When the gas-phase bond fission of ZrFCl₂ yielding ZrFCl + Cl is calculated with CCSD(T)//ωB97X-D3(BJ) (remark: not checked against measurements), the dissociation energy at 0 K is 5.36 eV.
When an O vacancy in amorphous In-Ga-Zn oxide (In:Ga:Zn = 3:1:1) (168-atom sample no. 5) is calculated with r2SCAN (remark: a learned potential made the glass; not checked against measurements; the RPA puts such levels lower in energy), the energy separation EC − ET for the +2/0 transition between the lowest-energy sites of the two charge states is -0.35 eV.
When Si in place of one Ru atom 2.1 Å below the Ru(0001) surface is calculated with rev-vdW-DF2, the height of Si relative to the top atomic plane of the clean surface is -2.07 angstrom, the off-site relaxation distance of silicon is 0.02 angstrom, the shortest Si–Ru distance is 2.55 angstrom, the Bader effective charge of Si is 0.56 e and the maximum host-atom displacement is 0.05 angstrom.
When N on Ge's site next to interstitial H in diamond-cubic Ge (space group Fd-3m) (at the measured lattice, charge 0, C3v symmetry) is calculated with RPBE, the H–N bond length at the defect (64-site supercell, single k-point) is 1.062 angstrom.